Computed values

wurtzite GaN alloyed with Mg and Ta at 33.3% and 16.7% of the cation sites, respectively, single-domain, fully relaxed Ga24Mg16Ta8N48 supercell, one special quasi-random structure; PBEsol (remark: not checked against measurements); piezoelectric stress coefficient e33 1.77 C/m2; piezoelectric stress coefficient e31 -0.43 C/m2; piezoelectric stress coefficient e15 -0.21 C/m2; piezoelectric stress constant e31,f of a clamped thin film -1.34 C/m2
CH3C(O)CHC(CH2)O(a) → CH3C(O)CHCCH2(a) + O(a) on Al3Sc(111)-Al/Sc; harmonic transition-state theory on optB88-vdW//rev-vdW-DF2 (remark: the same calculation in rev-vdW-DF2 missed its lab check on barriers); log10(kf/s⁻¹) at 200 °C 8.3; log10(kf/s⁻¹) at 300 °C 9.0; log10(kf/s⁻¹) at 400 °C 9.4; log₁₀(k_−1/s⁻¹), reverse step, per site with θ = 1 for each reacting adsorbate, T = 300 °C -4.5